Calculated properties

Compound & Symmetry & Theory & Crystallographic density D$_{x}$ [g cm⁻³] & Average nearest-neighbour interatomic distance [Å] & a [Å] & Average nearest-neighbor distance at the 6-coordinate Au site [Å] \\
\hline
tetragonal Rb$_{2}$AuF$_{5}$ & P4/mmm & DFT (r2SCAN) & 4.683 & 2.252 & 5.781 & 2.123 \\